Calculated properties

crystal & system & theory & remark & result \\
\hline
InGaZnO$_{4}$ (amorphous, low density, 4.75 g/cm³) & 6 O atoms (those within 4 Å of the defect) at interstitial H (charge -1; as H on metal; nearest metals Ga at 1.5 Å, Ga at 3.2 Å and In at 4.0 Å) & r2SCAN & not checked against measurements; a learned potential made the glass; usually not the lowest form at this charge; without the cell's charged background, about 0.2 eV higher per unit of positive charge & mean initial-state O 1s binding-energy shift (relative to the same atoms without the defect) 0.15 eV \\
(101)-oriented α-cristobalite SiO$_{2}$ with a single-silanol surface concentration of 4.9 × 10¹⁴ cm⁻² & C atom (in C8H19MoN2O; bonded to 3 H and C; one of 6 alike) of the adsorbed product of the step O-Mo(NtBu)2(NMe2)* + H2O → O-Mo(NtBu)2(OH)* + HNMe2 (earlier: Mo(NtBu)2(NMe2)2 binds at O-H and loses NMe2 as HNMe2), adsorption density 0.61 nm⁻² & HSE06 ΔSCF on r2SCAN+rVV10 geometries & its lab check passed, but had no case like this; the product may have lower forms & core-level C 1s binding energy (from the vacuum level of the adsorbate-free surface, calibrated to one measured line) 290.16 eV \\
freestanding HfO$_{2}$ membrane with (110) faces and 8 cation layers, derived from the cubic Fm-3m polymorph & H$_{2}$O coverage of 3 per 36 Å² on each side & r2SCAN+rVV10 & not checked against measurements; the film left that phase as it relaxed, and what it became depends on the search; some molecules are loosely bound and turn easily; sensitive to the arrangement of H & change from the bulk in the spacing between cation layers 7 and 8 (counted from the face with the higher vacuum level) -8.4 % \\
clean Mo(110) & ethanethiol adsorbed, surface cell area 1.12 nm², p = 10 Pa & transition-state theory on optB88-vdW//r2SCAN+rVV10 & not checked against measurements & log10 of the equilibrium fractional coverage by the intact molecule, ignoring reactions (250 °C) 0.0 \\
otherwise H-terminated Si(110) & band of the Si-H stretch of SiH bonded to three Si (4 modes per cell) at the reacting site after the step SiHCl3(g) → SiCl3* + H* (at two bonded surface atoms (bare Si and bare Si)), 1.3 nm² surface cell & rev-vdW-DF2 & not checked against measurements; the product may have lower forms & infrared intensity (per cell, field normal to the surface) 18 km/mol \\